First-principles data

Compound & Symmetry & Case & Functional & Remark & Result \\
\hline
HgZn4S2Te3 & Cm & - & Stillinger-Weber (force field) & - & bulk modulus K 80 GPa \\
1T-PdSe2 & P-3m1 & - & rVV10 & - & N(E) within ~0.4 eV of EF 0.434 states/eV per atom \\
ZnNi2Mo & - & (110) slab, about 7 Å thick, with titanium in place of the outermost molybdenum & DFT-LDA & - & calculated VBM–CBM gap 0.00 eV \\
Zn5MgS3Se3 & Cm, #8 & Al on the Zn site (site 4 of 5), 1 in every 15 substituted & HSE & doubtful: it includes the strain energy of another functional's geometry & substitutional energy 1.56 eV \\
Nb5Tl & Cmmm & - & r²SCAN & - & N(E) within ~0.4 eV of EF 0.796 states/eV per atom \\
Ni2Sn3 & - & (0001) film, about 11 Å thick, with Co for the outermost Ni & GGA-PBEsol & - & average nearest-neighbor distance 2.478 angstrom; out-of-plane distance between the outermost atoms 10.13 angstrom; nearest-neighbour separation between a substitutional atom and the host film 2.294 angstrom \\
RhNb & Pmma, #51 & Hf on the Nb site (site 2 of 2), 1 in every 12 substituted & r2SCAN+SOC & - & N(E) within ~0.4 eV of EF 0.853 states/eV per atom \\
Cr2Ti2CN3(11-20) slab & R-3m, #166 & 7.4 Å thin film & r²SCAN & doubtful & workfunction 3.95 eV \\